Simulation summary

LaYS2 (space group R-3m); DFT-PBEsol; ΔEf -2.21 eV/atom
hafnium titanium aluminum boride (HfTi2AlB) (space group No. 123); PET-OMat-S (machine-learned potential); ΔEf -0.37 eV/atom
wurtzite ZnS; DFT-r2SCAN; average κL at 300 K 38.18 W/m·K; in-plane (⊥ c) lattice thermal conductivity at 300 K 38.02 W/m·K; lattice thermal conductivity parallel to c (300 K) 38.48 W/m·K; directionally averaged lattice thermal conductivity at 300 K without isotope scattering 42.28 W/m·K; vs experiment: ZnS (cubic, F-43m): thermal conductivity = 0.27 W/(cm K), or 27 W/(m K) (300 K); ZnS (phase not stated): thermal conductivity = 27 W/(m K) (grade ZnS(m)); ZnS (wurtzite, P63mc): thermal conductivity = 27 W/(m K) (in the basal plane)
TiPt6Pd (space group P4/mmm), at 10 GPa; DFT-r2SCAN; a-axis lattice constant 5.488 Å; length of lattice vector c 3.866 Å; crystal density 18.89 g/cc; mean NN distance 2.718 Å; shortest Pt–X distance (X in the first shell) 2.700 Å; longest Pt–X distance (X = first-shell neighbor) 2.788 Å
intermetallic Ta2W2Ag (space group No. 139); DFT-HSE06; volume 17.1 Å^3/atom
ordered Mg0.5Cd0.25Zn0.25O (space group No. 160), +3% uniaxial strain parallel to [0001]; DFT-PBEsol; a-axis lattice constant 3.043 Å; length of lattice vector c 31.42 Å; crystal density 5.742 g/cc; mean NN distance 2.159 Å; shortest O–X distance (X in the first shell) 2.118 Å; longest O–X distance (X = first-shell neighbor) 2.346 Å
vanadium tin antimonide (V6SnSb) (space group No. 200); r2SCAN+SOC; volume 14.9 Å^3/atom
BiTeF (space group No. 186); DFT-r2SCAN; total (electronic + ionic) dielectric constant 40.4
Lu2Se3 (space group R-3c); DFT-r2SCAN; volume 27.0 Å^3/atom
indium phosphide (InP) (space group No. 187); DFT-r2SCAN; density of electronic states g(E) within roughly 0.2 eV on either side of the Fermi level 0.455 states/eV per atom; Fermi velocity averaged over the Fermi surface 8.620 10⁵ m/s; energy relative to zinc blende 481.6 meV/atom
LaNiGa3 (space group I4mm); DFT-HSE06; lowest zone-centre optic mode frequency (negative when imaginary) 85.94 cm⁻¹
magnesium cadmium zinc selenide (MgCdZnSe3) (space group No. 160); PET-OMAD-S (machine-learned potential) (remark: without LO-TO splitting); highest-frequency Γ mode without LO–TO splitting 289 cm⁻¹